When MgSc2O (#166) is calculated with DFT (r2SCAN), the ρ(300 K) for 8 nm × 8 nm wire (r2SCAN, SOC-corrected where applicable) is 66.3 μΩ cm, the electron momentum relaxation time at 300 K (Drude model) is 10.3 fs, the ρph(77 K) from Ziman's formula (r2SCAN, with any SOC correction) is 4.56 μΩ cm, the unscreened plasma frequency ωp from the r²SCAN functional is 3.09 eV, the (1/ρ)(dρ/dT) of the phonon-limited resistivity at 300 K in r2SCAN with any SOC correction is 0.406 % per K and the ρ_max/ρ_min over directions (r2SCAN, SOC-corrected where applicable) is 1.29. We ran DFT (r2SCAN) on ZrMgH4 (#166) (spin-orbit: if heavy) and found that its ρ(300 K) for 8 nm × 8 nm wire (r2SCAN, SOC-corrected where applicable) is 23.1 μΩ cm. We ran DFT (r2SCAN) on LaCa2N2 (#164) (spin-orbit: if heavy) and found that its ρ(300 K) for 8 nm × 8 nm wire (r2SCAN, SOC-corrected where applicable) is 37.1 μΩ cm. When Zr3N2 (#166) (spin-orbit: if heavy) is calculated with DFT (r2SCAN), the ρ(300 K) for 8 nm × 8 nm wire (r2SCAN, SOC-corrected where applicable) is 56.0 μΩ cm. We ran DFT (r2SCAN) on GeB5As4 (#82) (spin-orbit: if heavy) and found that its ρ(300 K) for 8 nm × 8 nm wire (r2SCAN, SOC-corrected where applicable) is 40.5 μΩ cm. When Cu2Y2Ge3 (#63) is calculated with DFT (r2SCAN), the ρ(300 K) for 8 nm × 8 nm wire (r2SCAN, SOC-corrected where applicable) is 47.9 μΩ cm, the τ_Drude (300 K, r2SCAN, SOC-corrected where applicable) is 15.6 fs, the ρph(77 K) from Ziman's formula (r2SCAN, with any SOC correction) is 5.89 μΩ cm, the plasma frequency (r2SCAN, with any SOC correction) is 2.95 eV, the (1/ρ)(dρ/dT) of the phonon-limited resistivity at 300 K in r2SCAN with any SOC correction is 0.360 % per K and the ratio of the largest to the smallest principal resistivity is 3.09. We ran DFT (r2SCAN) on AgBaNa (#63) and found that its ρ(300 K) for 8 nm × 8 nm wire (r2SCAN, SOC-corrected where applicable) is 50.1 μΩ cm, its τ_Drude (300 K, r2SCAN, SOC-corrected where applicable) is 12.5 fs, its ρph(77 K) from Ziman's formula (r2SCAN, with any SOC correction) is 8.57 μΩ cm, its plasma frequency (r2SCAN, with any SOC correction) is 3.22 eV, its (1/ρ)(dρ/dT) of the phonon-limited resistivity at 300 K in r2SCAN with any SOC correction is 0.339 % per K and its ρ_max/ρ_min over directions (r2SCAN, SOC-corrected where applicable) is 1.36. When KLa3Se4 (R-3m) (spin-orbit: if heavy) is calculated with DFT (r2SCAN), the ρ(300 K) for 8 nm × 8 nm wire (r2SCAN, SOC-corrected where applicable) is 69.3 μΩ cm. When Nb3ZrBa5O13 (#107) (spin-orbit: if heavy) is calculated with DFT (r2SCAN), the ρ(300 K) for 8 nm × 8 nm wire (r2SCAN, SOC-corrected where applicable) is 29.8 μΩ cm. We ran DFT (r2SCAN) on Sc2AsSe (#141) (spin-orbit: if heavy) and found that its ρ(300 K) for 8 nm × 8 nm wire (r2SCAN, SOC-corrected where applicable) is 29.4 μΩ cm. We ran DFT (r2SCAN) on AlCrB (#63) (spin-orbit: if heavy) and found that its ρ(300 K) for 8 nm × 8 nm wire (r2SCAN, SOC-corrected where applicable) is 33.4 μΩ cm. When Mo2RuAl4B2 (I-4m2) is calculated with DFT (r2SCAN), the ρ(300 K) for 8 nm × 8 nm wire (r2SCAN, SOC-corrected where applicable) is 40.2 μΩ cm, the τ_Drude (300 K, r2SCAN, SOC-corrected where applicable) is 25.9 fs, the ρph(77 K) from Ziman's formula (r2SCAN, with any SOC correction) is 3.14 μΩ cm, the plasma frequency (r2SCAN, with any SOC correction) is 2.37 eV, the (1/ρ)(dρ/dT) of the phonon-limited resistivity at 300 K in r2SCAN with any SOC correction is 0.423 % per K and the ratio of the largest to the smallest principal resistivity is 154.77. When Ti4ZrC5 (#87) (spin-orbit: if heavy) is calculated with DFT (r2SCAN), the ρ(300 K) for 8 nm × 8 nm wire (r2SCAN, SOC-corrected where applicable) is 41.4 μΩ cm. When Mo3N2 (#166) (spin-orbit: if heavy) is calculated with DFT (r2SCAN), the ρ(300 K) for 8 nm × 8 nm wire (r2SCAN, SOC-corrected where applicable) is 38.1 μΩ cm. We ran DFT (r2SCAN) on Cu2CaNaH6 (#225) (spin-orbit: if heavy) and found that its ρ(300 K) for 8 nm × 8 nm wire (r2SCAN, SOC-corrected where applicable) is 18.3 μΩ cm. When Sc4AlN4 (I4/mmm) (spin-orbit: if heavy) is calculated with DFT (r2SCAN), the ρ(300 K) for 8 nm × 8 nm wire (r2SCAN, SOC-corrected where applicable) is 57.7 μΩ cm.